Q: What does LAK give for LaPt4Ni (space group P6/mmm)?
A: The electronic density of states near the Fermi level (within about 0.4 eV) is 0.697 states/eV per atom.

Q: What does LDA give for a neutral Ge vacancy (V(Ge)) in Ge2 Si2 Ta1 W1 (space group P4/mmm) (24-atom cell)?
A: The electronic density of states near the Fermi level (within about 0.4 eV) is 0.410 states/eV per atom.

Task: estimate the r2SCAN result for Ag7 Co1 (space group Fmmm).
Answer: electronic density of states near the Fermi level (within about 0.4 eV) 0.292 states/eV per atom, degree of spin polarisation around EF -10.75 % and highest spin magnetic moment among all atomic sites 1.991 μ_B

Q: What does r2SCAN give for a neutral Cu vacancy (V(Cu)) in Ag1 Au1 Cu2 (space group P4/mmm) (32-atom cell)?
A: The electronic density of states near the Fermi level (within about 0.4 eV) is 0.267 states/eV per atom.

Task: estimate the r2SCAN+SOC result for substitutional Zr on the Nb site (Zr(Nb)) in Nb1 Ti1 V4 (space group F4̄3m) (1 in 4).
Answer: electronic density of states near the Fermi level (within about 0.4 eV) 1.729 states/eV per atom

Q: What does HSE06 give for Sn substituting for Al (site 3 of 4) in Ca3YAl8 (space group P3m1) (1 in 24)?
A: The electronic density of states near the Fermi level (within about 0.4 eV) is 0.440 states/eV per atom.

Q: What does r2SCAN give for substitutional Pb on the Sn site (Pb(Sn)) in Ge11 Sn1 (space group C222) (1 in 4)?
A: The electronic density of states near the Fermi level (within about 0.4 eV) is 0.033 states/eV per atom.

Q: What does SG4 give for a neutral B interstitial in Ag7Cu (space group P4/mmm) (32-atom cell)?
A: The electronic density of states near the Fermi level (within about 0.4 eV) is 0.281 states/eV per atom.

Q: What does HSE12s give for C substituting for B (9-fold site) in V2MoB4 (space group Immm) (1 in 20)?
A: The electronic density of states near the Fermi level (within about 0.4 eV) is 0.321 states/eV per atom.

Q: What does PBEsol give for substitutional Cd on the Ta site (Cd(Ta)) in Co1 Ta2 (space group I4/mcm) (1 in 16)?
A: The electronic density of states near the Fermi level (within about 0.4 eV) is 0.936 states/eV per atom.

Q: What does LAK give for substitutional Pb on the Ge site (Pb(Ge)) in Al3 Ge2 Mg3 Pt1 (space group P6̄2m) (1 in 6)?
A: The electronic density of states near the Fermi level (within about 0.4 eV) is 0.196 states/eV per atom.

Task: estimate the r2SCAN result for Ag1 In5 Ni2 Pd2 (space group P3m1).
Answer: electronic density of states near the Fermi level (within about 0.4 eV) 0.410 states/eV per atom

Task: estimate the HSE06 result for Co2 Hf1 Ni1 Si5 (space group P3m1).
Answer: electronic density of states near the Fermi level (within about 0.4 eV) 0.273 states/eV per atom

Task: estimate the r2SCAN+D3(BJ)-ATM result for a neutral Y self-interstitial (Yᵢ) in S4 Se3 Si1 Y8 (space group R3̄m) (32-atom cell).
Answer: electronic density of states near the Fermi level (within about 0.4 eV) 0.413 states/eV per atom

Task: estimate the r2SCAN+rVV10 result for Ti3InS6 (space group P-3m1).
Answer: electronic density of states near the Fermi level (within about 0.4 eV) 0.371 states/eV per atom

Task: estimate the r2SCAN result for Hf2 N4 Sc1 Zr1 (space group P2/m).
Answer: electronic density of states near the Fermi level (within about 0.4 eV) 0.281 states/eV per atom